Simulation summary

Formula; Space group; Case; Functional; Workfunction [eV]
MgZrRh(001) surface; Pnma; slab thickness = 8.2 Å; PBEsol; 3.48
Ru3Ni; P-6m2; (11-20) surface, 6.7 Å film; optB86b-vdW; 4.70